{"compound": "Cs5Sr2BiSb2", "space_group": "I4mm", "method": "DFT (PBEsol)", "remark": "doubtful: it includes the strain energy of another functional's geometry", "formation energy [eV/atom]": -0.6}